First-principles data

| crystal | symmetry | system | functional | remark | result |
|---|---|---|---|---|---|
| ZnSnO₃ (zinc metastannate) | C2/m | +3.6% uniaxial strain along [010], other dimensions held | rigid-ion Morse (force field) | - | strain energy 13.69 meV atom⁻¹; σ (uniaxial, tension positive) 9.691 GPa |
| MoCo₂B₄ (molybdenum cobalt boride) | Immm | -2% uniaxial strain along [001] | PET-OMat-S (machine-learned potential) | - | strain energy 5.657 meV atom⁻¹; σ (uniaxial, tension positive) -11.17 GPa |
| Cd₂HgZnSe₄ (cadmium mercury zinc selenide) | Cm | +2% biaxial strain in the (001) plane | PBE | - | strain energy 4.148 meV atom⁻¹; average in-plane stress (tensile positive) 1.156 GPa |
| V₆O₁₃ (hexavanadium tridecaoxide) | C2/m | -1.5% biaxial strain in the (001) plane | PBE | doubtful | strain energy 6.144 meV atom⁻¹ |
| WMoSe4 | - | sheet, +2.25% uniaxial strain along a shortest lattice vector, other dimensions held | SevenNet-l3i5 (machine-learned potential) | - | strain energy 4.377 meV atom⁻¹; 2D uniaxial stress σ (positive in tension) 1.914 N/m |
| HfGeSi2O8 | I-4m2 | +1% biaxial strain in the (110) plane | SevenNet-0 (machine-learned potential) | - | strain energy 1.987 meV atom⁻¹; average in-plane stress (tensile positive) 3.048 GPa |
| HfZr₅N₆ (hafnium zirconium nitride) | C2/m | +1.5% shear strain between [010] and [001] | MACE-MPA-0 (machine-learned potential) | - | strain energy 1.089 meV atom⁻¹; shearing stress 1.916 GPa |
| Cs₂MgH₂F₂ | I4/mmm | +1.5% uniaxial strain along [001] | PBEsol | - | strain energy 0.185 meV atom⁻¹; σ (uniaxial, tension positive) 0.422 GPa |
| HfTaAlC (hafnium tantalum aluminum carbide) | P3̄m1 | +2.4% uniaxial strain along [0001], other dimensions held | PET-MAD-S 1.6 (machine-learned potential) | - | strain energy 6.239 meV atom⁻¹; σ (uniaxial, tension positive) 4.892 GPa |
| Ge2SeTe | Cm | +2.4% shear strain between [100] and [010] | SevenNet-l3i5 (machine-learned potential) | doubtful: a label or description may not fit the structure that was computed | strain energy 0.354 meV atom⁻¹; shearing stress 0.179 GPa |
| BiGe₂SbS₅ | - | 2D slab, +0.75% biaxial strain in its plane | PBEsol | - | strain energy 0.839 meV atom⁻¹; average in-plane stress (tensile positive) 1.308 N/m |
| Na₂LiNi₃O₆ (sodium lithium nickel oxide) | P1̄ | -4.5% biaxial strain in the (010) plane, other dimensions held | PET-OMat-S (machine-learned potential) | - | strain energy 35.15 meV atom⁻¹; average in-plane stress (tensile positive) -14.42 GPa |